{"compound": "reaction CoCp(CO)2(g) + 5 O2(g) → Co(s) + 5 CO2(g) + 2 CO(g) + 5/2 H2(g)", "method": "r²SCAN+rVV10//rev-vdW-DF2", "remark": "this method missed its lab check, putting depositions too far uphill", "reaction energy (electronic) [eV]": -18.30, "free energy of reaction, ΔG_r, at 200 °C and a partial pressure of 1 bar for each gas [eV]": -20.68, "free energy of reaction, ΔG_r, at 300 °C and a partial pressure of 1 bar for each gas [eV]": -21.09, "free energy of reaction, ΔG_r, at 400 °C and a partial pressure of 1 bar for each gas [eV]": -21.52}
{"compound": "reaction MoCp2Cl2(g) + 2 SiH(CH3)3(g) → Mo(s) + 2 SiCl(CH3)3(g) + 2 CpH(g)", "method": "RPBE//rev-vdW-DF2", "remark": "this method missed its lab check, putting depositions too far uphill", "reaction energy (electronic) [eV]": -1.35, "free energy of reaction, ΔG_r, at 200 °C and a partial pressure of 1 bar for each gas [eV]": -2.19, "free energy of reaction, ΔG_r, at 300 °C and a partial pressure of 1 bar for each gas [eV]": -2.37, "free energy of reaction, ΔG_r, at 400 °C and a partial pressure of 1 bar for each gas [eV]": -2.54}
{"compound": "reaction [Al(CH3)2Cl]2(g) + 1/3 [CuI]3(g) → Cu(s) + Al(CH3)2I(g) + Al(CH3)Cl2(g) + CH3(g)", "method": "RPBE//rev-vdW-DF2", "remark": "this method missed its lab check, putting depositions too far uphill", "reaction energy (electronic) [eV]": 2.09, "free energy of reaction, ΔG_r, at 200 °C and a partial pressure of 1 bar for each gas [eV]": 0.66, "free energy of reaction, ΔG_r, at 300 °C and a partial pressure of 1 bar for each gas [eV]": 0.39, "free energy of reaction, ΔG_r, at 400 °C and a partial pressure of 1 bar for each gas [eV]": 0.12}
{"compound": "reaction Zr(CH3O)(MeCp)2(CH3)(g) + 2 SiH2Cl2(g) → ZrSi2(s) + MeCpH(g) + cyclo[C(CH2)CHCHCHCH](g) + 1/2 C2H4(g) + HCHO(g) + H2(g) + 4 HCl(g)", "system": "MeCpH: 1-methylcyclopentadiene", "method": "r²SCAN+rVV10//rev-vdW-DF2", "remark": "this method missed its lab check, putting depositions too far uphill", "reaction energy (electronic) [eV]": 8.28, "free energy of reaction, ΔG_r, at 200 °C and a partial pressure of 1 bar for each gas [eV]": 4.27, "free energy of reaction, ΔG_r, at 300 °C and a partial pressure of 1 bar for each gas [eV]": 3.54, "free energy of reaction, ΔG_r, at 400 °C and a partial pressure of 1 bar for each gas [eV]": 2.81}
{"compound": "reaction Ir(CH2CHCH2)3(g) + 21/2 chd(g) → Ir(s) + 21/2 C6H6(g) + 9 CH4(g)", "system": "chd: 1,3-cyclohexadiene", "method": "RPBE//rev-vdW-DF2", "remark": "this method missed its lab check, putting depositions too far uphill", "reaction energy (electronic) [eV]": -14.51, "free energy of reaction, ΔG_r, at 200 °C and a partial pressure of 1 bar for each gas [eV]": -19.77, "free energy of reaction, ΔG_r, at 300 °C and a partial pressure of 1 bar for each gas [eV]": -20.75, "free energy of reaction, ΔG_r, at 400 °C and a partial pressure of 1 bar for each gas [eV]": -21.73}
{"compound": "WF₆ (g) + 3 HCHO (g) = W (s) + 3 CO (g) + 6 HF (g)", "method": "rev-vdW-DF2", "remark": "this method missed its lab check, putting depositions too far uphill", "reaction energy (electronic) [eV]": 4.00, "free energy of reaction, ΔG_r, at 200 °C and a partial pressure of 1 bar for each gas [eV]": 0.49, "free energy of reaction, ΔG_r, at 300 °C and a partial pressure of 1 bar for each gas [eV]": -0.20, "free energy of reaction, ΔG_r, at 400 °C and a partial pressure of 1 bar for each gas [eV]": -0.90}
{"compound": "reaction Ni(CH2CHCH2)Cp(g) → Ni(s) + CpH(g) + 1/2 CH2CHCHCH2(g) + 1/2 C2H2(g)", "method": "optB88-vdW//rev-vdW-DF2", "remark": "this method missed its lab check, putting depositions too far uphill", "reaction energy (electronic) [eV]": 0.74, "free energy of reaction, ΔG_r, at 200 °C and a partial pressure of 1 bar for each gas [eV]": -0.09, "free energy of reaction, ΔG_r, at 300 °C and a partial pressure of 1 bar for each gas [eV]": -0.25, "free energy of reaction, ΔG_r, at 400 °C and a partial pressure of 1 bar for each gas [eV]": -0.41}
{"compound": "reaction Ti(N(CH3)2)2Cl2(g) + 3 SiH2I2(g) → TiSi2(s) + 2 CH3NCH2(g) + SiCl2(g) + H2(g) + 6 HI(g)", "method": "RPBE//rev-vdW-DF2", "remark": "this method missed its lab check, putting depositions too far uphill", "reaction energy (electronic) [eV]": 7.63, "free energy of reaction, ΔG_r, at 200 °C and a partial pressure of 1 bar for each gas [eV]": 3.29, "free energy of reaction, ΔG_r, at 300 °C and a partial pressure of 1 bar for each gas [eV]": 2.53, "free energy of reaction, ΔG_r, at 400 °C and a partial pressure of 1 bar for each gas [eV]": 1.76}
{"compound": "reaction Rh(acac)(cod)(g) + 3/4 (CH3)3CNH2(g) → Rh(s) + 15/4 CH3CHCH2(g) + 2 CH2CO(g) + 3/4 HCN(g)", "system": "acac: acetylacetonate, cod: 1,5-cyclooctadiene", "method": "r²SCAN+rVV10//rev-vdW-DF2", "remark": "this method missed its lab check, putting depositions too far uphill", "reaction energy (electronic) [eV]": 5.79, "free energy of reaction, ΔG_r, at 200 °C and a partial pressure of 1 bar for each gas [eV]": 0.90, "free energy of reaction, ΔG_r, at 300 °C and a partial pressure of 1 bar for each gas [eV]": -0.01, "free energy of reaction, ΔG_r, at 400 °C and a partial pressure of 1 bar for each gas [eV]": -0.91}
{"compound": "reaction Ru(PhEt)(chd)(g) + 28 H2O(g) → Ru(s) + 14 CO2(g) + 37 H2(g)", "system": "PhEt: ethylbenzene, chd: 1,3-cyclohexadiene", "method": "RPBE//rev-vdW-DF2", "remark": "this method missed its lab check, putting depositions too far uphill", "reaction energy (electronic) [eV]": 11.40, "free energy of reaction, ΔG_r, at 200 °C and a partial pressure of 1 bar for each gas [eV]": -6.45, "free energy of reaction, ΔG_r, at 300 °C and a partial pressure of 1 bar for each gas [eV]": -8.80, "free energy of reaction, ΔG_r, at 400 °C and a partial pressure of 1 bar for each gas [eV]": -11.26}
{"compound": "the reaction 2 Ni(PF3)4(g) + 3 AlI3(g) + 9/2 H2(g) → Ni2Al3(s) + 8 PF3(g) + 9 HI(g)", "method": "optB88-vdW//rev-vdW-DF2", "remark": "this method missed its lab check, putting depositions too far uphill", "reaction energy (electronic) [eV]": 9.41, "free energy of reaction, ΔG_r, at 200 °C and a partial pressure of 1 bar for each gas [eV]": 3.16, "free energy of reaction, ΔG_r, at 300 °C and a partial pressure of 1 bar for each gas [eV]": 2.01, "free energy of reaction, ΔG_r, at 400 °C and a partial pressure of 1 bar for each gas [eV]": 0.87}
{"compound": "the reaction Sc(MeCp)3(g) + SiH3Cl(g) → ScSi(s) + 3 cyclo[C(CH2)CHCHCHCH](g) + 5/2 H2(g) + HCl(g)", "method": "RPBE//rev-vdW-DF2", "remark": "this method missed its lab check, putting depositions too far uphill", "reaction energy (electronic) [eV]": 5.15, "free energy of reaction, ΔG_r, at 200 °C and a partial pressure of 1 bar for each gas [eV]": 1.67, "free energy of reaction, ΔG_r, at 300 °C and a partial pressure of 1 bar for each gas [eV]": 1.07, "free energy of reaction, ΔG_r, at 400 °C and a partial pressure of 1 bar for each gas [eV]": 0.46}
{"compound": "reaction Pt(acac)2(g) + 23 H2O2(g) → Pt(s) + 10 CO2(g) + 30 H2O(g)", "system": "acac: acetylacetonate", "method": "optB88-vdW//rev-vdW-DF2", "remark": "this method missed its lab check, putting depositions too far uphill", "reaction energy (electronic) [eV]": -71.28, "free energy of reaction, ΔG_r, at 200 °C and a partial pressure of 1 bar for each gas [eV]": -82.26, "free energy of reaction, ΔG_r, at 300 °C and a partial pressure of 1 bar for each gas [eV]": -84.42, "free energy of reaction, ΔG_r, at 400 °C and a partial pressure of 1 bar for each gas [eV]": -86.52}
{"compound": "reaction Cu(hfac)2(g) + 2 Al(CH3)3(g) + 21/2 H2(g) → CuAl(s) + Al(hfac)(CH3)2(g) + CH3CCH(g) + C2H4(g) + 4 CH4(g) + 2 H2O(g) + 6 HF(g)", "system": "hfac: hexafluoroacetylacetonate", "method": "RPBE//rev-vdW-DF2", "remark": "this method missed its lab check, putting depositions too far uphill", "reaction energy (electronic) [eV]": -9.84, "free energy of reaction, ΔG_r, at 200 °C and a partial pressure of 1 bar for each gas [eV]": -10.10, "free energy of reaction, ΔG_r, at 300 °C and a partial pressure of 1 bar for each gas [eV]": -10.45, "free energy of reaction, ΔG_r, at 400 °C and a partial pressure of 1 bar for each gas [eV]": -10.77}
{"compound": "the reaction 5 Ti(N(CH3)2)4(g) + 3 SiH3CH3(g) → Ti5Si3(s) + 20 CH3NCH2(g) + 13 H2(g) + 3 CH4(g)", "method": "rev-vdW-DF2", "remark": "this method missed its lab check, putting depositions too far uphill", "reaction energy (electronic) [eV]": 25.56, "free energy of reaction, ΔG_r, at 200 °C and a partial pressure of 1 bar for each gas [eV]": 4.01, "free energy of reaction, ΔG_r, at 300 °C and a partial pressure of 1 bar for each gas [eV]": 0.21, "free energy of reaction, ΔG_r, at 400 °C and a partial pressure of 1 bar for each gas [eV]": -3.61}
{"compound": "reaction Co(CO)3(NO)(g) + 4 SiH3Cl(g) → CoSi2(s) + 2 SiCl2(g) + 3 CO(g) + 6 H2(g) + NO(g)", "method": "RPBE//rev-vdW-DF2", "remark": "this method missed its lab check, putting depositions too far uphill", "reaction energy (electronic) [eV]": 4.83, "free energy of reaction, ΔG_r, at 200 °C and a partial pressure of 1 bar for each gas [eV]": 0.21, "free energy of reaction, ΔG_r, at 300 °C and a partial pressure of 1 bar for each gas [eV]": -0.64, "free energy of reaction, ΔG_r, at 400 °C and a partial pressure of 1 bar for each gas [eV]": -1.50}